Calculated properties

| Compound | Symmetry | Functional | Formation enthalpy [eV atom⁻¹] |
|---|---|---|---|
| NbVTcRu | F-43m, No. 216 | PBEsol | -0.2 |
| LaGdCuTiO6 | P1, No. 1 | r2SCAN+U | -3.1 |
| Pt2Nb3O7 | Pmma, No. 51 | r2SCAN | -2.3 |
| WSb2 | C2/m, No. 12 | r2SCAN+rVV10 | 0.3 |
| InZrF5 | Cmce, No. 64 | r2SCAN | -3.4 |
| ZnGeSb2 | P-42c, No. 112 | r2SCAN+rVV10 | 0.0 |
| BiSiBO5 | P3_1, No. 144 | r2SCAN | -2.4 |
| MgSn2Sb3 | P-3m1 | r2SCAN | 0.0 |
| Y3Au3Sb4 | I-43d, No. 220 | r2SCAN+rVV10 | -0.9 |
| ordered GeSe0.5S0.5 | P2_1, No. 4 | r2SCAN+rVV10 | -0.2 |
| LaMn2NTe2 | Pmmn, No. 59 | r2SCAN | -1.1 |
| HgAlSbTe | Pmm2, No. 25 | r2SCAN | -0.2 |